Calculated properties

Sc2Ni3Ge5 (space group Cmc21) was studied in r²SCAN, where its ρ equals 6.92 g/cc, its formation energy with respect to competing phases equals 55 meV/atom, its cohesive energy (E_coh) equals 4.65 eV/atom and its total density of states (TDOS) at EF equals 0.33 per eV per atom.
Within r²SCAN, CaZn2P2 (space group P-3m1, no. 164) is found to have a ρ of 4.07 g/cc, a formation energy with respect to competing phases of -105 meV/atom and a cohesive energy (E_coh) of 3.21 eV/atom.
Ti6O7 (space group R-3) was studied in r²SCAN, where its ρ equals 5.11 g/cc, its formation energy with respect to competing phases equals 119 meV/atom, its cohesive energy (E_coh) equals 6.52 eV/atom and its total density of states (TDOS) at EF equals 0.48 per eV per atom.
La7TmNb24O72 (space group Cm) (no spin) was studied in r²SCAN, where its ρ equals 5.18 g/cc.